Calculated properties

Q: What does LAK on r2SCAN geometries give for a Zn atom (bonded to 4 O; 3.04 Å from the defect) at an O vacancy holding two H (charge +2; as one H on metal and a hydroxyl; the missing O was bonded to 3 In; nearest metals In at 2.0 Å, In at 2.1 Å, In at 2.3 Å, Zn at 3.1 Å and In at 3.2 Å) in a-InGaZnO4 (remark: such values missed their lab check; a learned potential made the glass)?
A: The ⁶⁷Zn C_Q is 28.1 MHz.

Task: estimate the LAK on r2SCAN geometries result for a Zn atom (bonded to 4 O; 2.50 Å from the defect) at interstitial H (charge +1; as a hydroxyl; nearest metals Zn at 2.5 Å, Zn at 2.6 Å, In at 2.7 Å, In at 2.8 Å and Ga at 2.9 Å) in a-In–Ga–Zn–O with cation ratio In:Ga:Zn = 1:1:2 (remark: such values missed their lab check; a learned potential made the glass; includes a lasting rearrangement of the glass).
Answer: ⁶⁷Zn C_Q -21.3 MHz

Q: What does HSE06 on r2SCAN geometries give for a Zn atom (bonded to 4 O; 3.48 Å from the defect) at an O vacancy holding two H (charge 0; as two H on metals; the missing O was bonded to 4 In; nearest metals In at 2.1 Å, In at 2.1 Å, In at 2.3 Å, In at 2.5 Å and In at 3.5 Å) in non-crystalline In-Zn oxide of metal composition In:Zn = 1:1 (remark: such values missed their lab check; a learned potential made the glass; includes a lasting rearrangement of the glass)?
A: The ⁶⁷Zn C_Q is 20.3 MHz.

Q: What does LAK on r2SCAN geometries give for a Zn atom (bonded to 4 O; 3.40 Å from the defect) (the higher in coupling of 2 such) at an O vacancy (charge 0; the missing O was bonded to 1 In and 3 Zn; nearest metals Zn at 1.6 Å, Zn at 1.8 Å, In at 1.9 Å, Zn at 3.1 Å and Zn at 3.2 Å) in amorphous In-Zn oxide (In:Zn = 1:3) (remark: such values missed their lab check; a learned potential made the glass; it may ionize in a larger cell; the sign means little, as η is near 1)?
A: The ⁶⁷Zn C_Q is 17.1 MHz.

Task: estimate the LAK on r2SCAN geometries result for a Zn atom (bonded to 4 O; 2.82 Å from the defect) at interstitial H (charge -1; as H on metal; nearest metals In at 1.8 Å, Zn at 1.8 Å, In at 2.8 Å, Zn at 2.8 Å and Zn at 3.0 Å) in a-In–Ga–Zn–O with cation ratio In:Ga:Zn = 3:1:2 (remark: such values missed their lab check; a learned potential made the glass; usually not the lowest form at this charge; includes a lasting rearrangement of the glass).
Answer: ⁶⁷Zn C_Q -16.9 MHz

Q: What does HSE06 on r2SCAN geometries give for a Zn atom (bonded to 4 O; 3.60 Å from the defect) at an O vacancy holding one H (charge +1; as H on metal; the missing O was bonded to 3 In; nearest metals In at 2.1 Å, In at 2.2 Å, In at 2.9 Å, In at 3.5 Å and Zn at 3.6 Å) in non-crystalline In-Zn oxide of metal composition In:Zn = 1:5 (remark: such values missed their lab check; a learned potential made the glass)?
A: The ⁶⁷Zn C_Q is -16.9 MHz.

Task: estimate the r²SCAN result for a Zn atom (bonded to 5 O; 3.05 Å from the defect) at an O vacancy (charge 0; the missing O was bonded to 2 Ga and 2 Zn; nearest metals Zn at 1.7 Å, Ga at 1.8 Å, Ga at 1.8 Å, Zn at 2.6 Å and Zn at 3.1 Å) in non-crystalline Ga-Zn oxide of metal composition Ga:Zn = 1:1 (remark: such values missed their lab check; a learned potential made the glass).
Answer: ⁶⁷Zn C_Q 16.0 MHz and quadrupolar asymmetry 0.59

Task: estimate the HSE06 on r2SCAN geometries result for a Zn atom (bonded to 4 O; 3.78 Å from the defect) at an O vacancy (charge +2; the missing O was bonded to 1 Ga and 3 Zn; nearest metals Zn at 2.2 Å, Zn at 2.4 Å, Ga at 2.4 Å, Zn at 2.6 Å and Ga at 3.1 Å) in a-In–Ga–Zn–O with cation ratio In:Ga:Zn = 1:1:4 (remark: such values missed their lab check; a learned potential made the glass).
Answer: ⁶⁷Zn C_Q -5.8 MHz

Q: What does r²SCAN give for a Zn atom (neighbours O at 1.93, 1.95 and 1.98 Å; H at 1.64 Å; nearest metal In at 2.82 Å; 1.64 Å from the defect) at interstitial H (charge -1; as H on metal; nearest metals Zn at 1.6 Å, In at 2.0 Å, Zn at 2.8 Å, Zn at 3.5 Å and Zn at 3.6 Å) in a-In–Ga–Zn–O with cation ratio In:Ga:Zn = 2:1:2 (remark: such values missed their lab check; a learned potential made the glass; usually not the lowest form at this charge)?
A: The ⁶⁷Zn C_Q is -18.3 MHz and the quadrupolar asymmetry is 0.82.

Q: What does HSE06 on r2SCAN geometries give for a Zn atom (neighbours O at 1.95, 2.03, 2.09, 2.09 and 2.21 Å; nearest metal Zn at 2.67 Å; 2.82 Å from the defect) at interstitial H (charge +1; as a hydroxyl; nearest metals Zn at 2.4 Å, Zn at 2.5 Å, Zn at 2.6 Å, Zn at 2.8 Å and Zn at 2.9 Å) in amorphous In-Ga-Zn oxide (In:Ga:Zn = 1:3:6) (remark: such values missed their lab check; a learned potential made the glass; includes a lasting rearrangement of the glass)?
A: The ⁶⁷Zn C_Q is 2.8 MHz and the quadrupolar asymmetry is 0.50.

Task: estimate the LAK on r2SCAN geometries result for a Zn atom (bonded to 5 O; to 4 O without the defect; 3.30 Å from the defect) at interstitial H (charge -1; as a hydroxyl; nearest metals Zn at 2.7 Å, In at 2.8 Å, In at 2.8 Å, In at 2.8 Å and Zn at 2.9 Å) in a-In–Ga–Zn–O with cation ratio In:Ga:Zn = 5:1:3 (remark: such values missed their lab check; a learned potential made the glass; it may ionize in a larger cell; metals trap two of the electrons, and in HSE06 such forms are almost never as stable as charge +1; includes a lasting rearrangement of the glass).
Answer: ⁶⁷Zn C_Q 17.4 MHz

Q: What does LAK on r2SCAN geometries give for a Zn atom (bonded to 4 O at 1.89 to 2.08 Å) in non-crystalline Ga-Zn oxide of metal composition Ga:Zn = 1:2 (defect-free, quenched sample 1) (remark: such values missed their lab check; a learned potential made the glass)?
A: The ⁶⁷Zn C_Q is 17.8 MHz.

Task: estimate the HSE06 on r2SCAN geometries result for a Zn atom (bonded to 4 O; 2.54 Å from the defect) at interstitial H (charge -1; as a hydroxyl; nearest metals Ga at 2.4 Å, Zn at 2.5 Å, Zn at 2.5 Å, Zn at 2.7 Å and Ga at 2.7 Å) in a-In–Ga–Zn–O with cation ratio In:Ga:Zn = 1:3:2 (remark: such values missed their lab check; a learned potential made the glass; metals trap two of the electrons, and in HSE06 such forms are almost never as stable as charge +1; includes a lasting rearrangement of the glass).
Answer: ⁶⁷Zn C_Q 24.1 MHz

Task: estimate the r²SCAN result for a Zn atom (bonded to 4 O at 1.87 to 2.19 Å) in a-In–Ga–Zn–O with cation ratio In:Ga:Zn = 4:1:1 (defect-free, quenched sample 1) (remark: such values missed their lab check; a learned potential made the glass).
Answer: ⁶⁷Zn C_Q 29.1 MHz and quadrupolar asymmetry 0.81